Calculated properties

At the ωB97X-D3(BJ) level, the gas-phase WH2Br3···BH3 adduct formed prior to ligand exchange to WH3Br2 and BH2Br (doublet state) shows a boron–bromine distance for the bond that the reaction forms of 3.69 angstrom and a Mayer bond order of the B–Br bond formed in the reaction of 0.00.

According to ωB97X-D3(BJ), the gas-phase protolysis BBr3 + (CH3)2NNH2 → BBr2NHN(CH3)2 + HBr has a bond length r(B–Br) (reactant 1, reacting bond) of 1.89 angstrom, a Mayer's bond order for the reacting boron-bromine bond in the first-listed reactant of 1.38, a Hirshfeld stockholder charge of the first reactant's boron atom of 0.09 e, a r(H-N) for the reacting bond of reactant 2 of 1.01 angstrom and a Mayer bond order (MBO) of the reactive H–N bond in the second reactant of 0.99.